{"formula": "Mo2Pd", "sg": "C2/m", "case": "(001) surface, sites: 1", "xc": "RPA, on RPBE's structures", "fluorine adsorption energy in the random phase approximation [eV]": 0.25}
{"formula": "CsCl-type ruthenium monoaluminide", "case": "(110) facet, sites: 1", "xc": "RPA, on RPBE's structures", "fluorine adsorption energy in the random phase approximation [eV]": -0.79}
{"formula": "L10 FePt", "sg": "P4/mmm", "case": "(101) surface, sites: 1", "xc": "RPA, on RPBE's structures", "fluorine adsorption energy in the random phase approximation [eV]": -0.37}
{"formula": "Pt2Nb4N3", "sg": "P-3m1", "case": "(0001) facet, sites: 1", "xc": "RPA, on RPBE's structures", "fluorine adsorption energy in the random phase approximation [eV]": 0.58}